{"formula": "amorphous In-Ga-Zn oxide (In:Ga:Zn = 2:1:2)", "case": "O atom (bonded to 2 Ga and 2 Zn; 2.86 Å from the defect) at an O vacancy holding two H (charge 0; as two H on metals; the missing O was bonded to 3 In and 1 Ga; nearest metals Ga at 1.9 Å, In at 2.3 Å, In at 2.6 Å, In at 2.6 Å and Ga at 3.3 Å)", "xc": "DFT (r2SCAN)", "remark": "such values missed their lab check; a learned potential made the glass", "quadrupole coupling C_Q of ¹⁷O [MHz]": 2.36, "field-gradient asymmetry η": 0.58}
{"formula": "reaction 27/2 NiSi2(s) + Ni(dmap)2(g) → 1/2 Si3N4(s) + 29/2 NiSi(s) + SiO2(s) + 10 SiC(s) + 12 H2(g)", "case": "dmap: 1-dimethylamino-2-propoxide", "xc": "rev-vdW-DF2", "remark": "this method missed its lab check, putting depositions too far uphill", "electronic reaction energy [eV]": -12.47, "reaction free energy with each gas at 1 bar (200 °C) [eV]": -20.58, "reaction free energy with each gas at 1 bar (300 °C) [eV]": -21.72, "reaction free energy with each gas at 1 bar (400 °C) [eV]": -22.88}
{"formula": "decomposition of surface-bound CH3Cl to surface-bound CH3 and chlorine adatom on Rh(111)", "xc": "rev-vdW-DF2", "remark": "not checked against measurements", "reaction energy (each species adsorbed separately) [eV]": -1.25}
{"formula": "a single Ru adatom on W(110) with Ag in a quarter of its top layer", "xc": "RPBE", "remark": "the same calculation in r2SCAN+rVV10 missed its lab check on metal adatoms; the added element's arrangement is assumed", "adsorption energy from the free atom (negative if bound) [eV]": -6.258}